Calculated properties

Compound, Space group, Case, Method, Result
PbMgLi₂, "P6₃/mmc, #194", -, PET-OMat-S (machine-learned potential), enthalpy of formation -0.23 eV atom⁻¹
SnZr₂HfO₈, "I-4, #82", -, PW91, hole conductivity effective mass (directional harmonic mean) 1.545 m_0
WNbSi₄(100) slab, "C2/m, #12", film 12.1 angstroms in thickness, PBE, density of states within about 0.2 eV of the Fermi energy 0.542 states/eV per atom
gallium bismuthide (GaBi), "P4/nmm, #129", "(100) facet, film 7.0 angstroms in thickness", PBEsol, density of states within about 0.2 eV of the Fermi energy 0.544 states/eV per atom